First-principles data

crystal & case & method & remark & result \\
\hline
gaseous GeMe(OH)3 & name: trihydroxy(methyl)germane & ωB97M-V//ωB97X-D3(BJ) & - & O 2p share of the orbital emptied by vertical ionization 69 %; C 2p share of the orbital emptied by vertical ionization 24 %; root-mean-square radius of the orbital emptied by vertical ionization 2.0 Å \\
gas-phase reaction Ir(hfac)(CO)2 → Ir(hfac)(CO) + CO & hfac: hexafluoroacetylacetonato & a collision-limit estimate on CCSD(T)//PBE0-D3(BJ) & not checked against measurements & log10 of an upper bound on the high-pressure rate constant in s⁻¹ (200 °C) -13.0; log10 of an upper bound on the high-pressure rate constant in s⁻¹ (300 °C) -7.5; log10 of an upper bound on the high-pressure rate constant in s⁻¹ (400 °C) -3.7 \\